Simulation summary

According to DFT-PBEsol, the band of the Si-O stretch of O bonded to Hf and Si (one mode per cell) at the reacting site after the step O-H* + HfCp2Me2 → O-Hf(C5H5)2Me* + CH4 on α-cristobalite SiO2(101) with 4.9 single silanols per nm² (1.6 nm² cell) (remark: the product may have lower forms) has an average length of the bonds undergoing the stretching vibration of 1.611 Å.